Calculated properties

Crystal; System; Functional; Remark; Result
bare (0001)-oriented α-Al2O3 substrate; ordered monolayer of the thiol C7H8S (R-SH → RS* + H*, R = benzyl, H* on a surface anion), molecular coverage 5.11 nm⁻², 2 per periodic cell; rev-vdW-DF2; -; "average number of bonds to the surface 1 per molecule; mean molecule–substrate sulfur–aluminum bond distance 2.21 Å"
bare GaN(10-10); ordered monolayer of the carboxylic acid C7H6O2 (R-COOH → RCOO* + H*, R = phenyl, H* on a surface anion), 4.06 molecules per nm², 2 per cell; rev-vdW-DF2; -; "average number of bonds to the surface 1.5 per molecule; mean molecule–substrate oxygen–gallium bond distance 1.96 Å"
adsorbate-free Ta(110) surface; ordered monolayer of the phosphonic acid C7H9O3P (R-PO(OH)2 → RPO3H* + ½ H2, R = benzyl), molecular coverage 5.21 nm⁻², 2 per periodic cell; rev-vdW-DF2; -; "average number of bonds to the surface 3 per molecule; mean molecule–substrate oxygen–tantalum bond distance 2.27 Å"
bare (110) surface of RuO2; ordered monolayer of the carboxylic acid C7H6O2 (R-COOH → RCOO* + H*, R = phenyl, H* on a surface anion), molecular coverage 5.1 nm⁻², 2 per periodic cell; rev-vdW-DF2; "r2SCAN+rVV10's magnetism here may be an artefact; not every molecule is bonded to the surface; protons moved, so the layer isn't quite the equation's product; without spin, though the layer may be magnetic"; "average number of bonds to the surface 1 per molecule; mean molecule–substrate oxygen–ruthenium bond distance 2.08 Å"
α-quartz SiO2(0001) with 9.7 geminal silanols per nm²; ordered monolayer of the aminosilane C11H19NSi (O-H* + R-SiMe2(NMe2) → O-SiMe2R* + HNMe2, R = benzyl), 1.95 molecules per nm², 2 per cell; rev-vdW-DF2; -; "average number of bonds to the surface 1 per molecule; mean molecule–substrate silicon–oxygen bond distance 1.71 Å"
bare Co(0001); ordered monolayer of the carboxylic acid C8H8O2 (R-COOH → RCOO* + ½ H2, R = benzyl), 3.81 molecules per nm², 2 per cell; rev-vdW-DF2; -; "average number of bonds to the surface 2 per molecule; mean molecule–substrate oxygen–cobalt bond distance 1.97 Å"
bare AlN(10-10); ordered monolayer of the thiol C7H8S (R-SH → RS* + H*, R = benzyl, H* on a surface anion), 2.59 molecules per nm², 2 per cell; rev-vdW-DF2; -; "average number of bonds to the surface 1.5 per molecule; mean molecule–substrate sulfur–aluminum bond distance 2.42 Å"
bare rutile SnO2(110); ordered monolayer of the carboxylic acid C8H8O2 (R-COOH → RCOO* + H*, R = benzyl, H* on a surface anion), 4.66 molecules per nm², 2 per cell; rev-vdW-DF2; "sensitive to the slab's thickness; not every molecule is bonded to the surface; protons moved, so the layer isn't quite the equation's product"; "average number of bonds to the surface 1 per molecule; mean molecule–substrate oxygen–tin bond distance 2.17 Å"